DFT results

MnPtAu$_{2}$ [I4/mmm] by DFT-r2SCAN -> maximum ρλ over the transport axes 15.9 ×10⁻¹⁶ Ω m²
Ta$_{3}$Fe$_{8}$Pt [R3m] by DFT-r2SCAN -> maximum ρλ over the transport axes 25.0 ×10⁻¹⁶ Ω m², spin polarisation of the current 32 %
Sm$_{2}$InGe$_{2}$ [P4/mbm] by DFT-r2SCAN -> maximum ρλ over the transport axes 27.1 ×10⁻¹⁶ Ω m²
HfTiSn [P$\bar{6}$2m] by DFT-r2SCAN -> maximum ρλ over the transport axes 74.5 ×10⁻¹⁶ Ω m²
NiMnSe$_{2}$ [P4/mmm] by r2SCAN+rVV10 -> maximum ρλ over the transport axes 108 ×10⁻¹⁶ Ω m²
MnPd$_{3}$ [I4/mmm] by DFT-r2SCAN -> maximum ρλ over the transport axes 14.9 ×10⁻¹⁶ Ω m²
ZrNbNiSi$_{2}$ [C2/m] by DFT-r2SCAN -> maximum ρλ over the transport axes 20.3 ×10⁻¹⁶ Ω m²
MgHfRh2Ga2 [P-3m1] by DFT-r2SCAN -> maximum ρλ over the transport axes 12.2 ×10⁻¹⁶ Ω m²
Sr$_{3}$La$_{2}$Pt$_{4}$Zn$_{2}$ [P$\bar{3}$m1] by r2SCAN+rVV10 -> maximum ρλ over the transport axes 45.1 ×10⁻¹⁶ Ω m²
LaNiPtSn$_{2}$ [P2$_{1}$/m] by DFT-r2SCAN -> maximum ρλ over the transport axes 29.0 ×10⁻¹⁶ Ω m²
Y$_{2}$Ag [P4/mmm] by DFT-r2SCAN -> maximum ρλ over the transport axes 95.1 ×10⁻¹⁶ Ω m²
La$_{3}$Pd$_{5}$ [P$\bar{6}$2m] by DFT-r2SCAN -> maximum ρλ over the transport axes 33.3 ×10⁻¹⁶ Ω m²
Hf$_{3}$Zr$_{4}$ [P6$_{3}$/m] by DFT-r2SCAN -> maximum ρλ over the transport axes 19.7 ×10⁻¹⁶ Ω m²
MgPd$_{5}$In$_{4}$ [P4/mmm] by DFT-r2SCAN -> maximum ρλ over the transport axes 12.4 ×10⁻¹⁶ Ω m²
PdTi$_{3}$S$_{6}$ [R$\bar{3}$] by DFT-r2SCAN -> maximum ρλ over the transport axes 60.5 ×10⁻¹⁶ Ω m²
Sr$_{2}$Zn$_{2}$Si [C2/m] by DFT-r2SCAN -> maximum ρλ over the transport axes 57.4 ×10⁻¹⁶ Ω m²
Ba$_{4}$ZnBi$_{8}$ [Pmm2] by r2SCAN+rVV10 -> maximum ρλ over the transport axes 283 ×10⁻¹⁶ Ω m²
Au$_{3}$Al [Pmmn] by DFT-r2SCAN -> maximum ρλ over the transport axes 13.7 ×10⁻¹⁶ Ω m²
LaFe$_{10}$Si$_{2}$ [Immm] by DFT-r2SCAN -> maximum ρλ over the transport axes 23.6 ×10⁻¹⁶ Ω m², spin polarisation of the current 57 %
PdAu$_{2}$Zn$_{8}$ [Imm2] by DFT-r2SCAN -> maximum ρλ over the transport axes 16.4 ×10⁻¹⁶ Ω m²
MnFe2CoP2 [Pmc21] by DFT-r2SCAN -> maximum ρλ over the transport axes 70.4 ×10⁻¹⁶ Ω m², spin polarisation of the current 45 %
V6Mo5Cr [Cmmm] by DFT-r2SCAN -> maximum ρλ over the transport axes 12.5 ×10⁻¹⁶ Ω m²
SrPd$_{2}$GaAl [P4/nmm] by DFT-r2SCAN -> maximum ρλ over the transport axes 37.2 ×10⁻¹⁶ Ω m²
CaRhSi$_{3}$ [I4mm] by DFT-r2SCAN -> maximum ρλ over the transport axes 17.1 ×10⁻¹⁶ Ω m²
Nb$_{5}$RuPt$_{4}$ [P4/mmm] by DFT-r2SCAN -> maximum ρλ over the transport axes 20.4 ×10⁻¹⁶ Ω m²
V$_{2}$Mn$_{21}$C$_{6}$ [P1] by DFT-r2SCAN -> maximum ρλ over the transport axes 66.6 ×10⁻¹⁶ Ω m², spin polarisation of the current -11 %
Sr$_{2}$MgNi$_{16}$ [R3m] by DFT-r2SCAN -> maximum ρλ over the transport axes 19.7 ×10⁻¹⁶ Ω m², spin polarisation of the current 69 %
La2PdGa2 [C2/m] by DFT-r2SCAN -> maximum ρλ over the transport axes 48.9 ×10⁻¹⁶ Ω m²
MgTa$_{3}$Ru$_{4}$ [I4/mmm] by DFT-r2SCAN -> maximum ρλ over the transport axes 32.5 ×10⁻¹⁶ Ω m²
MnZnSb [P21/m] by DFT-r2SCAN -> maximum ρλ over the transport axes 62.1 ×10⁻¹⁶ Ω m²
NiIr$_{2}$Se$_{5}$ [Cmcm] by r2SCAN+rVV10 -> maximum ρλ over the transport axes 374 ×10⁻¹⁶ Ω m²
La$_{2}$RuAg [P4/mmm] by DFT-r2SCAN -> maximum ρλ over the transport axes 20.2 ×10⁻¹⁶ Ω m²